Calculated properties

lutetium hafnium sulfide (LuHfS2) in No. 194 by PBE -> shear modulus 73.6 GPa, Young's modulus 184 GPa
tetragonal BaNi2P4 by PBE -> formation energy -0.69 eV per atom
scandium vanadium hydride (Sc3VH11) in No. 123 by r2SCAN -> volume 6.8 Å³ per atom
cerium rhenium boride (CeRe4B4) in No. 86 by r2SCAN -> formation energy -0.39 eV per atom